When In2CO in P4/mmm (+2% biaxial strain in the (001) plane) is calculated with GGA-PBE, the electronic density of states near the Fermi level (within about 0.2 eV) is 0.160 states/eV per atom, the average Fermi velocity is 7.400 10⁵ m/s, the ΔE vs. the undeformed cell is 6.693 meV/atom and the average in-plane stress (tensile positive) is 3.930 GPa.
When GeSiCSn in P3m1 (-1.6% uniaxial strain along [11-20]) is calculated with DFT-LDA, the electronic density of states near the Fermi level (within about 0.2 eV) is 0.049 states/eV per atom, the ΔE vs. the undeformed cell is 2.857 meV/atom and the σ (uniaxial, tension positive) is -3.146 GPa.
When NaCl-type LaS is calculated with optB88-vdW, the electronic density of states near the Fermi level (within about 0.2 eV) is 0.588 states/eV per atom, the average Fermi velocity is 6.854 10⁵ m/s, the G_H is 40.48 GPa, the Young's modulus (Voigt–Reuss–Hill average) is 104.4 GPa, the c11 is 201.0 GPa and the c12 is 23.36 GPa.
When ordered Zr0.5Ti0.5Se2 in P-4m2 is calculated with GGA-PBE (remark: doubtful), the electronic density of states near the Fermi level (within about 0.2 eV) is 0.113 states/eV per atom.
When ordered SnS1.5Se0.5 in P3m1 (keeping the W2S3Se lattice) is calculated with vdW-DF-C09, the electronic density of states near the Fermi level (within about 0.2 eV) is 0.491 states/eV per atom.
We ran r²SCAN on a two-dimensional structure of VSe2 (in-plane ε_xx = ε_yy = +2.4%) (remark: not the ground state; doubtful) and found that its electronic density of states near the Fermi level (within about 0.2 eV) is 0.495 states/eV per atom.
We ran rVV10 on Ga3AsSb2 in P3m1 (remark: doubtful) and found that its electronic density of states near the Fermi level (within about 0.2 eV) is 0.045 states/eV per atom.
We ran GGA-PBE on Ti2CrS2Se4 in P3m1 and found that its electronic density of states near the Fermi level (within about 0.2 eV) is 0.402 states/eV per atom, its degree of spin polarisation around E_F is 41.31 % and its largest local magnetic moment (spin contribution) is 2.914 Bohr magnetons.
We ran GGA-PBE on ordered TiSi0.5Ge0.5 in Pmmm (biaxial ε_∥ = -0.75%, (001) plane) and found that its electronic density of states near the Fermi level (within about 0.2 eV) is 0.588 states/eV per atom and its average in-plane stress (tensile positive) is -1.567 GPa.
When LiCaPb2 in F-43m is calculated with GGA-PBEsol, the electronic density of states near the Fermi level (within about 0.2 eV) is 0.438 states/eV per atom and the average Fermi velocity is 6.155 10⁵ m/s.
We ran GGA-PBEsol on SnSi2Ge3 in P3m1 (+0.8% uniaxial strain along [1-100]) and found that its electronic density of states near the Fermi level (within about 0.2 eV) is 0.049 states/eV per atom, its ΔE vs. the undeformed cell is 0.469 meV/atom and its σ (uniaxial, tension positive) is 0.860 GPa.
When TiWN2 in P-6m2 is calculated with MS2, the electronic density of states near the Fermi level (within about 0.2 eV) is 0.175 states/eV per atom and the average Fermi velocity is 2.601 10⁵ m/s.